DFT results

Formula & Space group & Case & Method & Formation energy [eV] \\
\hline
Sr2H3B5O11 & C2 & neutral B vacancy (site 3 of 3), 42-atom cell, from the pure elements & MACE-MPA-0 (machine-learned potential) & 8.9 \\
tetragonal Ca1 Ga2 Pd1 Pt1 & #119 & neutral Pd monovacancy, 25-atom supercell, referenced to the pure elements & SCAN+rVV10 & 1.2 \\
orthorhombic Cd1 O3 Sr2 & #71 & neutral Cd-on-Sr antisite defect, 30-atom supercell, referenced to the pure elements & r2SCAN meta-GGA & 3.5 \\
rhombohedral In3 Se8 Ti1 Zr3 & #166 & neutral Ne at an interstitial site, 30-atom supercell, referenced to the pure elements & r2SCAN+D3(BJ) & 0.0 \\